- half-Heusler ZrPtSn, -1.5% strain applied along the [001] axis: PBEsol lowest optical phonon frequency at Γ (imaginary shown as negative) 169.3 cm-1